## gallium zinc oxide (amorphous, 1 Ga per 1 Zn), Ga atom (bonded to 4 O; 3.09 Å from the defect) at an O vacancy holding one H (charge +1; as H on metal; the missing O was bonded to 2 Ga and 1 Zn; nearest metals Zn at 1.9 Å, Ga at 2.0 Å, Ga at 3.1 Å, Zn at 3.3 Å and Zn at 3.5 Å)
HSE06 on r2SCAN geometries results
remark: such values missed their lab check; a learned potential made the glass
⁷¹Ga NMR quadrupolar coupling parameter C_Q: 17.2 MHz

## Ag [Fm-3m], Li migration by the vacancy mechanism, on Ag's site, paired with a vacancy of Ag
r²SCAN results
remark: this method missed its lab check on differences between solutes
activation energy for diffusion including vacancy formation, thermal equilibrium vacancies: 1.45 eV
Q at fixed vacancy concentration: 0.61 eV

## bare (100)-oriented germanium surface with asymmetric dimers in a primitive (2×2) pattern, Cl atom (in Cl2P; bonded to P; one of 2 alike) of reacted PCl3 (split into Cl2P (on Ge) and Cl (on Ge)), coverage 0.78 × 10¹⁴ cm⁻²
r2SCAN on r2SCAN+rVV10 geometries results
remark: other products may be lower; less sure, as electrons probably drifted into a level that the hole pulls down
final-state partial charge on Cl from Bader analysis, including the charge of the core hole: 0.04 e
ΔN_Bader of the adsorbate (core-hole state minus ground state, overestimates charge transfer): 0.34

## amorphous In-Ga-Zn oxide (In:Ga:Zn = 4:1:1), 48 In atoms, defect-free, quenched sample 6
HSE06 on r2SCAN geometries results
remark: such values missed their lab check, which had only other elements; a learned potential made the glass
mean absolute ¹¹⁵In quadrupolar coupling constant C_Q over all sites: 225 MHz
magnitude of the ¹¹⁵In quadrupole coupling constant C_Q averaged over the 18 atoms with 5 O nearest neighbors: 268 MHz
magnitude of the ¹¹⁵In quadrupole coupling constant C_Q averaged over the 27 atoms with 6 O nearest neighbors: 193 MHz

## a-HfO₂ on a-InGaZnO₄, O atom (bonded to 1 H at 0.97 Å, 1 Ga at 1.81 Å and 1 Zn at 2.05 Å; bonded to the added H; 5.9 Å into the amorphous InGaZnO4 from the interface) at an O vacancy with added 2 H (charge +4; 5.5 Å into the amorphous InGaZnO4 from the interface) in a stack
r2SCAN ΔSCF on HSE06 geometries results
remark: atoms' shifts narrowly missed their lab check; one small model of the interface; includes a wider rearrangement of the stack; atoms move off their sites; the passivant doesn't stay bonded at the defect
O 1s BE shift (reference: mean peak position inside the amorphous InGaZnO₄, defect absent): 1.90 eV

## the gas-phase abstraction IrCl(CO)3 + SiCl3 → Ir(CO)3 + SiCl4
ωB97X-D3(BJ) results
entropy change of the reaction at 298 K and 1 bar: -13.8 J/(mol K)
ZPE correction to ΔH_rxn: -1.0 kJ mol⁻¹

## V adatom on Ni(111)
r2SCAN+rVV10 results
remark: this method missed its lab check on metal adatoms; functionals disagree on its spin
adatom adsorption energy E_ads (gas-phase atom as zero, negative if bound): -3.801 eV

## 3C-silicon carbide, substitutional chlorine on the carbon site, q = +1
HSE06 (partly with r2SCAN force constants) + T-matrix results
remark: not checked against measurements; the defect's scattering is probably a little low; a charged defect's resonance can depend on the cell's size; from a small supercell, whose images affect the defect strongly
lowest resonance frequency in phonon scattering from the phase shifts, including broad resonances: 6.0 THz

## AbbA BccB stacking configuration of a parallel GaS bilayer, 1 GPa out-of-plane compression, bottom-to-top site notation, anions capitalized
HSE06 on r2SCAN+rVV10 geometries results
remark: not checked against measurements
VBM relative to the vacuum level above (at 0.13 of the way from Γ to K): -6.424 eV
share of the VBM partial charge density in layer 1 from the bottom: 50 %
share of the VBM partial charge density in layer 2 from the bottom: 50 %
M-valley conduction band edge Ec relative to the vacuum level on the upper side: -3.660 eV
proportion of the conduction-band-edge state localised in layer 1 from the bottom: 48 %
proportion of the conduction-band-edge state localised in layer 2 from the bottom: 52 %

## near-interface Ge dangling bond with three O back-bonds at GeO₂/Ge(001), 3.7 Å into the amorphous GeO2 from interface 2, total charge 0, reaction: Ge-Cl + H2O → Ge-OH + HCl
HSE results
remark: one path at one site in one model; not checked against measurements
EIS − [E(neutral passivated site) + E(H₂O, gas)]: 0.21 eV
energy of the activated complex (ref. charge-neutral passivated site alone and free H₂O): 0.87 eV
final-state energy relative to the isolated neutral passivated site and gas-phase H₂O: -0.20 eV

## uncovered (0001) face of ruthenium, band of the Si-C stretch of CH3 bonded to Si (the lower in wavenumber of 2 such; one mode per cell) at the reacting site after the step SiMe3* → SiMe2* + Me* (earlier: SiMe3(NMe2) dissociates at its bond to NMe2), cell covering 1.0 square nanometres
rev-vdW-DF2 results
remark: not checked against measurements; the product may have lower forms
infrared intensity I⊥ (per cell, field perpendicular to the surface plane): 1.0 km/mol

## hydroxylated rutile SnO2(110), with 4.7 terminal OH and 4.7 bridging OH per nm², reaction O-SnCl3* + H2O → O-SnCl2(OH)* + HCl (co-reactant's ligand exchange; following O-H* + SnCl4 → O-SnCl3* + HCl; the grafted Sn is bonded to one O and one OH of the surface), 1.29 nm² cell
rev-vdW-DF2//r2SCAN+rVV10 results
remark: not checked against measurements; sensitive to the slab's thickness
reactant adsorption energy (negative if bound): -0.63 eV
reaction energy with both reactants and products at infinite separation: 0.51 eV
energy of the separated products relative to the separated reactants, at the best site found: 0.33 eV
energy of reaction from isolated reactants to adsorbed products, before any product desorbs: 0.20 eV
desorption energy E_des (gaseous product): 0.31 eV

## Pca2_1 Hf₀.₅Zr₀.₅O₂ (100) slab in vacuum (6 cation layers), c as the polar axis, Hf layers alternating with Zr layers, each surface carrying 2 adsorbed HF per 26 Å²
r2SCAN+rVV10 results
remark: not checked against measurements; the bare film is only metastable
ΔE per adsorbed HF with respect to the clean film (negative when adsorption is favored): -2.155 eV

## pristine bixbyite-type In₂O₃(111), intact adsorbed aniline, coverage 0.56 × 10¹⁴ cm⁻²
r2SCAN on r2SCAN+rVV10 geometries results
ΔVL on adsorption with respect to the adsorbate-free substrate: -0.57 eV

## fluorinated monoclinic HfO2(001), with 7.6 bridging F per nm², surface O atom (bonded to 2 Hf, and to Si of the adsorbate; level with the adsorbate-free surface's top heavy atom) beside reacted SiCl4 (split into Cl3Si (on Hf and O) and Cl (on Hf)), coverage 0.95 per nm²
r2SCAN on r2SCAN+rVV10 geometries results
remark: one of several forms of this termination; the surface is metastable, as it has a lower form; other products may be lower
Bader charge on O in the ground state: -1.49 e
final-state partial charge on O from Bader analysis, including the charge of the core hole: -0.88 e

## lone Sb adatom at a square-microfaceted A step on Pt(111)
transition-state theory on RPBE with PBEsol's prefactor results
remark: the same calculation in r2SCAN+rVV10 missed its lab check on barriers
Γ_hop per path on the terrace at 25 °C: 9.6e+07 s⁻¹
Γ_hop per path on the terrace at 100 °C: 7.4e+08 s⁻¹
Γ_hop per path on the terrace at 250 °C: 7.5e+09 s⁻¹
Γ_hop per path on the terrace at 400 °C: 2.7e+10 s⁻¹

## amorphous In-Zn oxide (In:Zn = 1:5), In atom (bonded to 6 O at 2.12 to 2.44 Å), defect-free, quenched sample 5
r²SCAN results
remark: such values missed their lab check, which had only other elements; a learned potential made the glass
¹¹⁵In NMR quadrupolar coupling parameter C_Q: -152 MHz
asymmetry ηQ of the quadrupole coupling tensor: 0.50

## amorphous In-Ga oxide (In:Ga = 1:5), O atom (bonded to 1 In and 2 Ga; 3.36 Å from the defect) at interstitial H (charge -1; as a hydroxyl; nearest metals Ga at 2.6 Å, Ga at 2.6 Å, Ga at 2.8 Å, Ga at 2.8 Å and In at 3.0 Å)
LAK on r2SCAN geometries results
remark: such values missed their lab check; a learned potential made the glass; the structure isn't a minimum in HSE06; metals trap two of the electrons, and in HSE06 such forms are almost never as stable as charge +1; includes a lasting rearrangement of the glass
¹⁷O quadrupolar coupling constant C_Q: 4.07 MHz

## clean MgO(100) surface, ordered monolayer of the carboxylic acid C11H5F17O2 (R-COOH → RCOO* + H*, R = 1H,1H,2H,2H-perfluorodecyl, H* on a surface anion), areal density 3.79 nm⁻², 2-molecule supercell
optB88-vdW on rev-vdW-DF2 geometries results
remark: this kind of calculation missed its lab check; such changes were mostly too negative
coating-induced work function change Δφ from the vacuum level shift under flat-band conditions: 2.85 eV

## bare anatase TiO2(101), ordered monolayer of the sulfonic acid C10H5F17O3S (R-SO3H → RSO3* + H*, R = 1H,1H,2H,2H-perfluorodecyl, H* on a surface anion), 2.07 molecules per nm², 2 per cell
rev-vdW-DF2 results
remark: not checked against measurements
average reaction energy per adsorbate (uncoated surface and gas as reference, negative = favourable): -2.38 eV
reaction energy per unit area relative to the uncoated surface and gas-phase molecules (negative = favorable): -4.9 eV/nm²

## amorphous In-Zn oxide (In:Zn = 5:1), O atom (bonded to 4 In; 3.13 Å from the defect) at an O vacancy holding one H (charge +1; as H on metal; the missing O was bonded to 3 In and 1 Zn; nearest metals In at 2.1 Å, In at 2.2 Å, In at 2.6 Å, Zn at 3.3 Å and In at 3.4 Å)
r²SCAN results
remark: such values missed their lab check; a learned potential made the glass
¹⁷O quadrupolar coupling constant C_Q: 3.65 MHz
asymmetry ηQ of the quadrupole coupling tensor: 0.33

## gallium phosphide, complex of the phosphorus vacancy and substitutional nitrogen on the phosphorus site, charge +1, C1 symmetry, local vibrational mode: the 2nd highest of 3
RPBE at r2SCAN's lattice results
vibrational wavenumber in the harmonic approximation using a cell with 64 sites and a single k point: 457 cm^-1

## bare θ-TaN(0001), ending in Ta, surface Ta atom (bonded to H and 3 N, and to C and Si of the adsorbate; 0.1 Å above the adsorbate-free surface's top heavy atom) beside reacted SiMe2(NMe2)2 (split into C4H12NSi (on Ta) and C2H6N (on Ta)), coverage 1.12 × 10¹⁴ cm⁻²
r2SCAN on r2SCAN+rVV10 geometries results
remark: the surface is metastable, as it has a lower form; other products may be lower
Bader charge on Ta in the ground state: 0.89 e
final-state partial charge on Ta from Bader analysis, including the charge of the core hole: 0.25 e

## bare GaN(10-10), Co atom (bonded to 7 C, and to Ga of the surface) of intact adsorbed CoCp(CO)2, coverage 1.01 per nm²
r2SCAN+rVV10 results
Co-C bond length (min): 1.69 Å
longest Co–C bond length: 2.10 Å
r(Co_ads–Ga_surf): 2.44 Å
height h above the top non-H atom of the adsorbate-free slab: 2.4 Å

## diamond (111) face with all top-layer carbon atoms singly terminated by hydrogen, band of the C-H stretch of CH bonded to three C (5 modes per cell) at the reacting site before the step C-H* + Hf(NMe2)4 → C-Hf(NMe2)3* + HNMe2, cell covering 0.9 square nanometres
r2SCAN+rVV10 results
intensity-weighted mean harmonic frequency: 2929 cm^-1
anharmonic wavenumber estimated from a Morse potential: 2793 cm^-1
harmonic frequency with H replaced by D: 2154 cm^-1

## gallium zinc oxide (amorphous, 1 Ga per 2 Zn), O atom (bonded to 2 Ga and 1 Zn; 2.84 Å from the defect) at an O vacancy holding one H (charge +1; as H on metal; the missing O was bonded to 2 Ga and 1 Zn; nearest metals Ga at 2.1 Å, Zn at 2.3 Å, Ga at 2.4 Å, Ga at 3.0 Å and Zn at 3.2 Å)
LAK on r2SCAN geometries results
remark: such values missed their lab check; a learned potential made the glass; includes a lasting rearrangement of the glass
¹⁷O quadrupolar coupling constant C_Q: 3.98 MHz

## clean InAs(001)-β2(2×4), neutral C atom on As's site, 2.96 nm² cell
HSE06-D3(BJ)//r2SCAN+rVV10 results
remark: r2SCAN+rVV10 missed its lab check; a carrier lies partly on the slab's underside; its electronic state is in doubt; may include the trapping of the dopant's carrier
E_seg, 7th atomic layer → surface layer, negative if favorable: -0.31 eV
segregation energy from the seventh atomic layer to the third atomic layer (a fourfold site) (negative if favourable): -0.47 eV
segregation energy from the seventh atomic layer to the third atomic layer (a threefold site next to one anion) (negative if favourable): -0.25 eV
segregation energy from the seventh atomic layer to the fifth atomic layer, negative if favourable: -0.29 eV

## W(110) with its terrace covered by 3.5 Br per nm², etch step *WBr4 + *Br → WBr5(g) (the W is an adatom, and takes Br from the terrace), simulation cell with a 1.13 nm² cross-section parallel to the surface
r2SCAN+rVV10 results
remark: not checked against measurements; a higher saddle may lie on the way; other bonds change too; the open-shell product is less sure; the saddle may be that of another motion
overall barrier including desorption (largest rise from any state to a later one): 7.24 eV

## near-interface As vacancy at Al₂O₃ on As-terminated GaAs(001), 3.6 Å into the GaAs from interface 1, the upper As-terminated (001) face of GaAs against Al2O3, at a site bonded to 4 Ga
r²SCAN results
remark: one site in one model; includes a wider rearrangement of the stack; the defect moves or rebonds away from this site; not converged with the cell's size; the same calculation in HSE06 missed its lab check
Hubbard U of the defect level, U_eff, with q = 0 as the middle charge state: -0.19 eV

## Si₀.₅Ge₀.₅(100)-(2×1) slab whose dimer atoms each carry one Cl, C atom (in C2H4; bonded to 2 H and C, and to Si of the surface) of reacted C2H4 (inserted into a surface Ge-Si bond), coverage 0.82 × 10¹⁴ cm⁻²
HSE06 ΔSCF on r2SCAN+rVV10 geometries results
remark: one random arrangement of the alloy; other products may be lower
C 1s BE (vs. E_vac of the adsorbate-free surface, one-point calibration to experiment): 289.72 eV

## reaction HCOOH* → HCO* + OH* on Mo(110) precovered with 1.1 PhMe per nm², 1.75 nm² of surface per periodic cell
rev-vdW-DF2 results
d(C–O) at the transition state for the bond being cleaved: 1.76 Å
ν‡ (magnitude of the imaginary frequency, fixed slab): 357 cm^-1
transition-state net Bader charge of the adsorbate: -1.18 e
ZPVE correction to the forward barrier height: -0.08 eV

## inward S diffusion at Nb(110), S coverage 1.6 × 10¹⁴ cm⁻², on-surface → subsurface (to 2.15 Å depth), lowest-energy site for each
r2SCAN+rVV10 + harmonic transition-state theory on rescaled rev-vdW-DF2 geometries and vibrations results
remark: not checked against measurements
decimal logarithm of the rate constant k in reciprocal seconds at 200 °C: -16.3
decimal logarithm of the rate constant k in reciprocal seconds at 300 °C: -11.3
decimal logarithm of the rate constant k in reciprocal seconds at 400 °C: -7.8